First-principles data

| Compound | Symmetry | Method | Remark | Result |
|---|---|---|---|---|
| CdMnFe4O8 | F-43m | r²SCAN+U | - | largest atomic moment 4.01 μB; magnetisation 1.08 T; lead of parallel spins over the best other order -90 meV per magnetic atom |
| GaVO2(OH)2 | C2/m | r²SCAN+rVV10 | - | largest atomic moment 1.53 μB; magnetisation 0.00 T; lead of parallel spins over the best other order -6 meV per magnetic atom |
| Cs6O | Fd-3m | r2SCAN | the magnetic order is undecided | largest atomic moment 0.05 μB; magnetisation 0.01 T; size of the spin polarisation at Fermi level 21 % |
| Sr4Mn3O10 | Cmce | r²SCAN+U | - | largest atomic moment 2.53 μB; magnetisation 0.00 T; lead of parallel spins over the best other order -23 meV per magnetic atom |
| Nb7V2O10 | P4/mmm | r²SCAN+U | - | largest atomic moment 2.00 μB; magnetisation 0.00 T; size of the spin polarisation at Fermi level 0.00 %; lead of parallel spins over the best other order -135 meV per magnetic atom |
| Ni2MnS3 | P-3m1 | r2SCAN | - | largest atomic moment 4.17 μB; magnetisation 0.00 T; lead of parallel spins over the best other order -275 meV per magnetic atom |
| Bi4Ta6Nb13O13 | P4mm | r2SCAN | the magnetic order is undecided | largest atomic moment 0.43 μB; magnetisation 0.02 T; size of the spin polarisation at Fermi level 4 %; lead of parallel spins over the best other order 0.0 meV per magnetic atom |
| CrIr2V3O12 | Cmmm | r²SCAN+U | - | largest atomic moment 2.27 μB; magnetisation 0.00 T; size of the spin polarisation at Fermi level 0.00 %; lead of parallel spins over the best other order -8 meV per magnetic atom |
| VS2 | I-4m2 | r2SCAN | - | largest atomic moment 1.04 μB; magnetisation 0.21 T; lead of parallel spins over the best other order 25 meV per magnetic atom |
| CaMn4O5 | P-1 | r²SCAN+U | - | largest atomic moment 4.22 μB; magnetisation 0.00 T; lead of parallel spins over the best other order -49 meV per magnetic atom |
| CuPdPt2O4 | P2/m | r²SCAN+U | - | largest atomic moment 0.54 μB; magnetisation 0.00 T; size of the spin polarisation at Fermi level 0.00 %; lead of parallel spins over the best other order -4 meV per magnetic atom |
| ErNiO3 | P21/c | r²SCAN+U | 4f moments left out | largest atomic moment 1.48 μB; magnetisation 0.22 T; lead of parallel spins over the best other order 26 meV per magnetic atom |
| Li2MnSi2O6 | Fdd2 | r²SCAN+U | - | largest atomic moment 4.04 μB; magnetisation 0.00 T; lead of parallel spins over the best other order -3 meV per magnetic atom |
| YRhPdSb | P4/nmm | r2SCAN | - | largest atomic moment 0.44 μB; magnetisation 0.08 T; size of the spin polarisation at Fermi level 19 %; lead of parallel spins over the best other order 11 meV per magnetic atom |
| V4P7 | P-4m2 | r2SCAN | the magnetic order is undecided | largest atomic moment 0.85 μB; magnetisation 0.00 T; size of the spin polarisation at Fermi level 0.00 %; lead of parallel spins over the best other order 0.0 meV per magnetic atom |
| Fe2WO6 | P4_2/mnm | r²SCAN+U | - | largest atomic moment 3.99 μB; magnetisation 0.00 T; lead of parallel spins over the best other order -96 meV per magnetic atom |